Simulation summary

We ran r2SCAN on MgV2O6 (magnesium vanadium oxide) in C2/m (at a pressure of 8 GPa) and found that its lowest zone-center optical phonon frequency (negative if imaginary) is 184.7 cm⁻¹, its isotropic average of the lattice thermal conductivity tensor at 300 K is 7.703 W/(m K) and its lattice thermal conductivity (κxx + κyy + κzz)/3 at 300 K with one isotope per element is 7.728 W/(m K).

When RbSr2O6I in R-3 is calculated with SevenNet-l3i5 (machine-learned potential), the bulk modulus is 52 GPa.

When HfTiSe2Te2 in P-3m1 is calculated with r2SCAN+D3(BJ), the lattice parameter a is 3.750 Å, the c is 12.74 Å, the mass density is 6.845 g/cm³, the average distance from each atom to its closest neighbor is 2.720 Å, the shortest center-to-vertex distance in the Hf coordination polyhedron is 2.843 Å and the maximum first-shell bond length around hafnium is 2.843 Å.

We ran PET-OMat-S (machine-learned potential) on intermetallic WPt2Ni in I-4m2 and found that its c44 is 124.5 GPa, its Poisson's ratio νH in the Hill approximation is 0.343, its longitudinal wave velocity of the polycrystalline aggregate is 4.582 km s⁻¹, its polycrystalline transverse sound velocity is 2.241 km s⁻¹ and its elastic-constant Debye temperature TD is 307.8 K.

When LaCuO2 in P63/mmc (+1% biaxial strain in the (0001) plane, other dimensions held) is calculated with HSE06, the computed band gap is 3.86 eV.

When PtTe (platinum telluride) in P63/mmc is calculated with PBEsol, the mass density is 12.52 g/cm³, the average distance from each atom to its closest neighbor is 2.789 Å, the lattice parameter a is 4.222 Å, the c is 5.547 Å and the mean distance between the platinum site and the 8 closest atoms is 2.796 Å. Experimentally, PtTe (P63/mmc) has a = 4.138, c = 5.461 Å (NiAs type).

When KNaMg2Ge4O10F2 in C2/m is calculated with r2SCAN+rVV10, the average electron effective mass is 0.44 m₀.

When GaAl6P7 (gallium aluminum phosphide) in R3m (same cell size and shape as GaAl6As7) is calculated with M06-2X, the computed band gap is 4.33 eV.

We ran PET-MAD-S 1.6 (machine-learned potential) on SnTiF6 in Fm-3m and found that its volume per atom is 19.5 Å³/atom.

When Sc4Ag4Al3Ga in Imm2 is calculated with r2SCAN+rVV10 (remark: doubtful: the cell and its end members may not have kept one structure), the excess enthalpy over a mechanical mixture of P-6m2 ScAgGa and P-6m2 ScAgAl is -1.219 meV atom⁻¹.

We ran PET-OMAD-S (machine-learned potential) on AgZnIn in F-43m and found that its bulk modulus is 67 GPa.

When BaRh3Ge2 in P6/mmm is calculated with r2SCAN, the Drude plasma energy ħω_p averaged over directions is 4.276 eV, the free-carrier plasma energy in the ab plane is 2.614 eV, the ωp ∥ c is 6.417 eV, the product of resistivity and electron mean free path, averaged over directions is 19.09 10⁻¹⁶ Ω m², the resistivity–mean free path product in the basal plane is 39.92 10⁻¹⁶ Ω m² and the (ρλ)_c is 9.339 10⁻¹⁶ Ω m².

When KRbMgZn2Se4 in Cm is calculated with HSE06, the computed min. direct gap is 2.991 eV.

When Na3Li3TePo2 in Imm2 is calculated with PET-MAD-S 1.6 (machine-learned potential), the volume per atom is 29.1 Å³/atom.

We ran HSE06 on AuBiOTe in Cmme and found that its volume per atom is 21.7 Å³/atom.

When intermetallic Hf4Fe in I4/m (at a pressure of 6 GPa) is calculated with r2SCAN, the DOS near EF (about ±0.2 eV) is 0.919 states/eV per atom, the degree of spin polarisation around EF is 1.48 % and the highest spin moment of any atom is 1.118 μ_B.

We ran rVV10 on WMo3S8 in P-6m2 (+2.25% shear strain between [1-100] and [0001]) and found that its computed min. direct gap is 1.413 eV.

When intermetallic RuSn2 in I4/mcm ((100)-plane biaxial strain: +0.8%) is calculated with r2SCAN, the DOS near EF (about ±0.2 eV) is 0.589 states/eV per atom, the strain energy is 1.869 meV atom⁻¹ and the average in-plane stress (tensile positive) is 1.882 GPa.

We ran HSE06 on TaSi (tantalum silicide) in Pnma (+0.5% [001] uniaxial strain) and found that its lowest zone-center optical phonon frequency (negative if imaginary) is 100.6 cm⁻¹.

We ran GFN1-xTB (tight binding) on Sn2Si5Ge in Pm and found that its volume per atom is 24.5 Å³/atom.

We ran PBEsol on Cs2AlBr5 (cesium aluminum bromide) in P4/mmm and found that its formation enthalpy is -1.63 eV/atom.

When intermetallic TiCd2Sn in P4/mmm is calculated with PBEsol, the lowest zone-center optical phonon frequency (negative if imaginary) is 92.86 cm⁻¹, the ab-plane electron-phonon resistivity at 300 K is 13.56 micro-ohm cm, the c-axis ρe-ph at 300 K is 18.19 micro-ohm cm, the dimensionless electron–phonon coupling λel-ph is 0.221 and the electron mean free path at 300 K is 11.73 nm.

We ran r2SCAN on YCd2AsO6 in R3 and found that its directionally averaged hole effective mass (harmonic mean) is 2.797 m₀.

When CuNb2Sb3 (copper niobium antimonide) in P-4m2 is calculated with r2SCAN+SOC, the computed band gap is 0.00 eV.